{"compound": "gaseous SeCl(NEtMe)", "system": "name: chloro(ethylmethylamido)selenium", "method": "G0W0@ωB97X-D3(BJ)//ωB97X-D3(BJ)", "remark": "not checked against measurements", "binding energy of occupied level 15 (counted from the highest, with levels of like energy grouped) [eV]": 21.5, "binding energy of occupied level 16 (counted from the highest, with levels of like energy grouped) [eV]": 22.5, "binding energy of occupied level 17 (counted from the highest, with levels of like energy grouped) [eV]": 24.5, "binding energy of occupied level 18 (counted from the highest, with levels of like energy grouped) [eV]": 25.1, "binding energy of occupied level 19 (counted from the highest, with levels of like energy grouped) [eV]": 28.8}